Formula & Case & Functional & Remark & Result \\
\hline
amorphous Al2O3 with 7.2 OH per nm² & reaction O-H* + AlMe2(OiPr) → O-AlMe2* + iPrOH (AlMe2(OiPr) = isopropoxodimethylaluminium) at a full inhibitor layer of bis(dimethylamino)dimethylsilane (bound by SiMe2(NMe2)2 + H* → SiC4H12N* + C2H7N; 1.8 per nm²), 1.11 nm² cell, gas at 10 Pa & transition-state theory on rev-vdW-DF2//r2SCAN+rVV10 & not checked against measurements; one patch of a glass that a learned potential made; the slab has a lower form; with estimated vibrations & log10 of the net rate per site in s⁻¹, ignoring competing reactions (150 °C) -2.1; log10 of the net rate per site in s⁻¹, ignoring competing reactions (250 °C) -0.1; log10 of the net rate per site in s⁻¹, ignoring competing reactions (350 °C) -0.4 \\
dried amorphous SiO2, with strained, exposed Si and 1.4 free OH per nm² & reaction SiCl4 → SiCl3* + Cl* (opening one of the surface's Si-O bonds), 1.45 nm² cell, gas at 10 Pa & transition-state theory on ωB97M-V//r2SCAN+rVV10 & r2SCAN+rVV10 missed its lab check on sticking probabilities; one patch of a glass that a learned potential made; the product can fall back, so it assumes a further step that takes 1 s; the slab has a lower form & log10 of the net rate per site in s⁻¹, ignoring competing reactions (150 °C) -1.9; log10 of the net rate per site in s⁻¹, ignoring competing reactions (250 °C) -1.6; log10 of the net rate per site in s⁻¹, ignoring competing reactions (350 °C) -1.8; log10 of the net rate per site in s⁻¹, ignoring competing reactions (450 °C) -3.1 \\
bare W(110) surface & reaction MoF6 → MoF5* + F* at a full inhibitor layer of acetic acid (bound by AcOH → C2H3O2* + ½ H2; 7.4 per nm²), lateral cell area 1.48 nm², under 10 Pa of gas & transition-state theory on rev-vdW-DF2//r2SCAN+rVV10 & not checked against measurements; a higher saddle may lie on the way; each molecule is taken to wait as the bound ion; the adsorbed precursor is ionized, so this holds only at about one per cell; the inhibitors move aside, over an unknown barrier; with estimated vibrations & log10 of the net rate per site in s⁻¹, ignoring competing reactions (250 °C) -26.6; log10 of the net rate per site in s⁻¹, ignoring competing reactions (400 °C) -19.3; log10 of the net rate per site in s⁻¹, ignoring competing reactions (550 °C) -15.7 \\
bare Ru(0001) surface & reaction Hf(NO3)4 → HfN4O12* (with its ring open) at a full inhibitor layer of aniline (bound by aniline → C6H6N* + ½ H2; 1.9 per nm²), less one molecule per cell,, lateral cell area 1.57 nm², under 10 Pa of gas & transition-state theory on optB88-vdW//r2SCAN+rVV10 & not checked against measurements; from a constrained structure, not a true saddle; other bonds change too; with estimated vibrations & log10 of the net rate per site in s⁻¹, ignoring competing reactions (150 °C) 4.1; log10 of the net rate per site in s⁻¹, ignoring competing reactions (250 °C) 4.0; log10 of the net rate per site in s⁻¹, ignoring competing reactions (350 °C) 4.0 \\
amorphous HfO$_{2}$ with 6.7 OH/nm² & reaction O-H* + HfI4 → O-HfI3* + HI, lateral cell area 1.19 nm², under 10 Pa of gas & transition-state theory on optB88-vdW//r2SCAN+rVV10 & r2SCAN+rVV10 missed its lab check on sticking probabilities; one patch of a glass that a learned potential made; with estimated vibrations & log10 of the net rate per site in s⁻¹, ignoring competing reactions (150 °C) 4.0; log10 of the net rate per site in s⁻¹, ignoring competing reactions (250 °C) 3.9; log10 of the net rate per site in s⁻¹, ignoring competing reactions (350 °C) 3.9; log10 of the net rate per site in s⁻¹, ignoring competing reactions (450 °C) 3.9 \\
a-Si$_{3}$N$_{4}$ surface bearing 4.3 NH$_{2}$ groups and 4.3 NH groups per nm² & reaction Zr(NMe2)4 → ZrC8H24N4* (in which the surface's N-Si bond parts; Zr(NMe2)4 = tetrakis(dimethylamido)zirconium), lateral cell area 1.16 nm², under 10 Pa of gas & transition-state theory on r2SCAN+rVV10 & this method missed its lab check on sticking probabilities; its edge-sharing tetrahedra may be unusually reactive; one patch of a glass that a learned potential made; other bonds change too; the slab has a lower form; with estimated vibrations & log10 of the net rate per site in s⁻¹, ignoring competing reactions (150 °C) -8.2; log10 of the net rate per site in s⁻¹, ignoring competing reactions (250 °C) -7.9; log10 of the net rate per site in s⁻¹, ignoring competing reactions (350 °C) -7.6; log10 of the net rate per site in s⁻¹, ignoring competing reactions (450 °C) -7.5 \\
amorphous Ta$_{2}$O$_{5}$ with 4.7 OH/nm² & reaction O-H* + MoO2Cl2 → O-MoO2Cl* + HCl at a full inhibitor layer of trimethoxy(propyl)silane (bound by Si(nPr)(OMe)3 + H* → SiC5H13O2* + CH4O; 1.6 per nm²), less one molecule per cell,, lateral cell area 1.27 nm², under 10 Pa of gas & transition-state theory on HSE06-D3(BJ)//r2SCAN+rVV10 & not checked against measurements; an unconfirmed saddle; one patch of a glass that a learned potential made; the slab has a lower form; with estimated vibrations & log10 of the net rate per site in s⁻¹, ignoring competing reactions (250 °C) 3.8; log10 of the net rate per site in s⁻¹, ignoring competing reactions (400 °C) 3.2; log10 of the net rate per site in s⁻¹, ignoring competing reactions (550 °C) 2.7 \\
bare Mo(110) surface & reaction MoO2Cl2 → MoOCl2* + O* at a full inhibitor layer of hexafluoroacetylacetone (enol) (bound by Hhfac → C5HO2F6* + ½ H2; 2.6 per nm²), lateral cell area 1.54 nm², under 10 Pa of gas & transition-state theory on rev-vdW-DF2//r2SCAN+rVV10 & not checked against measurements; from a constrained structure, not a true saddle; other bonds change too; the inhibitors move aside, over an unknown barrier; the rate leaves out the wait in a deeper state, so may be far too fast; the top may be a constrained point on the way into the layer; with estimated vibrations & log10 of the net rate per site in s⁻¹, ignoring competing reactions (250 °C) -10.8; log10 of the net rate per site in s⁻¹, ignoring competing reactions (400 °C) -8.5; log10 of the net rate per site in s⁻¹, ignoring competing reactions (550 °C) -7.0 \\